Simulation summary

Compound  Symmetry  Theory  Result
Ca3Ga2O6  R-3m  HSE06  calculated minimum vertical gap between the valence and conduction bands 4.19 eV
(1 0 0)-oriented orthorhombic dicalcium stannide surface  -  r²SCAN  IP 2.68 eV